First-principles data

Compound & Symmetry & Case & Functional & Remark & Average outward displacement of the defect's nearest neighbors [angstrom] & Displacement d_max of the most displaced host atom [angstrom] \\
\hline
chalcopyrite magnesium silicon arsenide & I-42d, no. 122 & neutral Mg-site vacancy, 32-atom cell & r2SCAN & - & -0.117 & 0.144 \\
spinel cadmium chromium selenide & - & neutral Cr-site vacancy, 28-atom cell & r2SCAN & - & 0.086 & 0.120 \\
GeS2 & I-42d & neutral Ge vacancy, 24-atom cell & PBE & - & -0.661 & 0.946 \\
Al1 Bi2 Co1 O6 & Pmm2, no. 25 & neutral O-site vacancy (next to 1 Al), 30-atom cell & rev-vdW-DF2 & not the ground state & 0.864 & 0.864 \\